Simulation summary

At the PBEsol ΔSCF on r2SCAN geometries level, the K<sub>Sn</sub>–V<sub>O</sub> pair in tetragonal SnO (charge +1, atom: Sn with 4 O at 2.14 to 2.50 Å, 4.4 Å from the defect) (remark: such values missed their lab check, which had only other elements) shows a Sn 3d BE shift vs. pristine crystal of 0.23 eV. According to PBEsol on rescaled r2SCAN geometries, diffusion of interstitial O in ZrB<sub>2</sub> (#191) (remark: not checked against measurements) has an activation energy for migration in the (001) plane neglecting zero-point energy of 0.98 eV and a ZPE-corrected (001) in-plane migration barrier (ZPE from r2SCAN) of 0.95 eV.